Computed values

[r²SCAN ΔSCF on HSE06 geometries] Al2O3 on cation-terminated In0.5Ga0.5As(001), O atom (bonded to 2 Al at 1.74 Å and 1 In at 2.17 Å; 3.9 Å from the defect's centre; 1.3 Å into the amorphous Al2O3 from the interface) at a Ga dangling bond (backed by two As and one O) with added Cl (charge 0; 0.1 Å into the In0.5Ga0.5As from the interface) in a stack (remark: atoms' shifts narrowly missed their lab check; one small model of the interface; the alloy is an ordered stand-in): O 1s CLS vs. mean BE inside defect-free a-Al₂O₃ = -0.76 eV
[binary-encounter-Bethe (BEB) theory on G0W0 levels//ωB97X-D3(BJ)] gaseous Ru(C2H4)(CO)2, name: dicarbonyl(ethylene)ruthenium (remark: not checked against measurements): electron-impact total ionization cross section (TICS) at 10 eV = 0.689 Å², electron-impact total ionization cross section (TICS) at 12 eV = 1.81 Å², electron-impact total ionization cross section (TICS) at 15 eV = 3.57 Å², electron-impact total ionization cross section (TICS) at 20 eV = 7.33 Å², electron-impact total ionization cross section (TICS) at 30 eV = 12.9 Å², electron-impact total ionization cross section (TICS) at 50 eV = 17.4 Å²
[G0W0@ωB97X-D3(BJ)//ωB97X-D3(BJ)] gaseous GeCl2(NMe2)2, name: dichlorobis(dimethylamino)germane: IE of occupied level 7, numbered from the top with degenerate levels merged = 13.1 eV, IE of occupied level 8, numbered from the top with degenerate levels merged = 13.4 eV, IE of occupied level 9, numbered from the top with degenerate levels merged = 13.4 eV, IE of occupied level 10, numbered from the top with degenerate levels merged = 14.2 eV, IE of occupied level 11, numbered from the top with degenerate levels merged = 15.1 eV, IE of occupied level 12, numbered from the top with degenerate levels merged = 15.5 eV
[rev-vdW-DF2] clean AlN(10-10), band of the Al-O stretch of O bonded to Al and Mo (mixed with the Mo-O stretch of O bonded to Al and Mo; one mode per cell) at the reacting site after the step MoO2Cl2 → MoO2Cl* + Cl*, A_cell = 0.9 nm² (remark: the product may have lower forms): ν̃_harm = 647 cm⁻¹
[DFT (r2SCAN)] As impurity at the Σ9 (114)[1-10] symmetric tilt grain boundary in body-centered cubic Mo, Mo substitutional site, 1.9 Å off the boundary plane, 1 solute/0.84 nm² (remark: this method missed its lab check): dopant or impurity segregation energy, bulk Mo substitutional site as zero (negative if trapped) = -0.77 eV
[r²SCAN+rVV10] a-SiO₂ (4.1 OH/nm²), band of the umbrella of CH3 bonded to N (2 modes per cell) at the reacting site before the step O-H* + (O)2Hf(NEtMe)2* → (O)3Hf(NEtMe)* + HNEtMe (earlier: Hf(NEtMe)4 binds at O-H and loses NEtMe as HNEtMe, then the grafted group loses NEtMe as HNEtMe to another O-H), A_cell = 1.5 nm² (remark: not checked against measurements; one small patch, and a learned potential made the glass): out-of-plane IR intensity per cell = 1.5 km/mol
[r²SCAN+rVV10] H/NbN(100) with 7.7 H atoms nm⁻² adsorbed on the originally clean surface, A = 0.78 nm² per surface cell (remark: a rebuilt layer, which a real surface needn't reach; from a provisional projection): mean ICOHP per H–N bond, added H with 1 N neighbours = -8.81 eV, ICOBI-derived mean bond order of H–N bonds formed by added H having 1 N in the first coordination shell = 0.85
[r²SCAN-D4/SMD//B3LYP-D4] Si–O bond cleavage in Si(OSiH₃)₃-OSiH₃ (SiO₂ cluster model) by HF with HCl in aqueous solution, 3 extra explicit H2O, [preassociated etchant] = 1 M, associative mechanism (remark: this method missed its lab check): maximum Gibbs energy rise from the reactants or any minimum to a later transition state at 25 °C = 67.7 kJ mol⁻¹, log10(k_Eyring/s⁻¹) per bond at 25 °C with 1 mol/L pre-associated etchant = 0.9
[LAK with a full core hole on r²SCAN geometries] amorphous multicomponent oxide with In, Ga and Zn cations in a mole ratio of 2:3:1, O atom (neighbours Ga at 1.82 Å (which has 4 O), Zn at 1.94 Å (4 O), In at 2.08 Å (5 O)), pristine structure from quench run 8, 1 eV line broadening, absolute energy scale set by the measured peak of ZnO (remark: such values missed their lab check; a learned potential made the glass): photon energy at which the O K-edge absorption cross section first reaches 0.25 Mb = 531.80 eV, O K-edge XAS intensity-weighted average energy (IWAE, 528–548 eV) = 538.73 eV, O K-edge XANES peak energy (peak 1 of 4) = 533.7 eV, position of the 2nd of 4 oxygen K-edge absorption peaks = 535.4 eV, energy of the 3rd of 4 absorption maxima at the oxygen K edge = 538.7 eV, O K-edge XAS peak position (4th of 4 peaks) = 545.2 eV
[r²SCAN+rVV10 on rev-vdW-DF2 geometries] bare WC(0001), ending in W, ordered monolayer of the thiol C10H5F17S (R-SH → RS* + ½ H2, R = 1H,1H,2H,2H-perfluorodecyl) (remark: not checked against measurements; a small difference, which magnifies errors): ΔE per added molecule (2.28 → 2.73 molecules/nm², ΔE < 0 favorable) = -3.2 eV, ΔE per added molecule (2.73 → 3.42 molecules/nm², ΔE < 0 favorable) = -3.2 eV
[HSE06 ΔSCF on r²SCAN+rVV10 geometries] clean GaN(10-10) surface, O atom (bonded to O, and to Ga of the surface) of intact adsorbed O3, surface coverage 1.01 nm⁻² (remark: not checked against measurements; at best metastable, as a reacted form is lower; less sure, as electrons probably drifted into a level that the hole pulls down): O 1s BE shift (reference: O attached to O in O₃ vapor) = -5.11 eV
[rev-vdW-DF2] the reaction HCl* + O* → OH* + Cl* on Si/Ti-terminated Ti5Si3(0001) (remark: not checked against measurements; the program warned about an electronic state; an adsorbed atom has sunk below the surface): reaction energy with each species adsorbed separately = -1.23 eV
[optB88-vdW//rev-vdW-DF2] dissociation of adsorbed AlH(CH₃)₂ into Al(CH₃)₂* and H* on Al-terminated Al₃Ti(110) bearing 3.6 N(CH₃)₂ per nm², lateral cell area: 1.4 nm² (remark: the same calculation in rev-vdW-DF2 missed its lab check on clean surfaces' barriers; the layer rearranges into a higher form than its reference, and a lower one may exist; any barrier to entering the layer is left out; only an estimate, as no saddle converged): apparent activation barrier, referenced to the gas-phase reactant = -1.18 eV
[PBEsol at r²SCAN's lattice] ordered Hf₀.₅Zr₀.₅O₂ [Pc], H–La complex (Hᵢ–La_Hf), polar orthorhombic phase, Hf and Zr in alternate (001) planes, charge -2, C1 symmetry, local vibrational mode: the 2nd highest of 3: ν_harm = 1094 cm⁻¹
[HSE06 on r²SCAN geometries] amorphous ternary oxide containing indium and zinc in a mole ratio of 1 to 2, O atom (bonded to 1 In and 3 Zn; 3.30 Å from the defect) at interstitial H (charge -1; as a hydroxyl; nearest metals Zn at 2.2 Å, Zn at 2.2 Å, Zn at 2.6 Å, In at 2.7 Å and In at 2.9 Å) (remark: such values missed their lab check; a learned potential made the glass; it may ionize in a larger cell; metals trap two of the electrons, and in HSE06 such forms are almost never as stable as charge +1): ¹⁷O quadrupolar coupling constant C_Q = -1.50 MHz
[r²SCAN+rVV10] cubic rocksalt (B1) ZnO with 8.33% manganese substitution on the cation sublattice, stress-free, Zn₄₄Mn₄O₄₈ SQS supercell, one configuration: CN_eff(Zn) = 6.0, mean bond length at Zn sites = 2.130 Å, CN_eff(Mn) = 6.0, mean bond length at Mn sites = 2.175 Å, CN_eff(O) = 6.0, mean bond length at O sites = 2.133 Å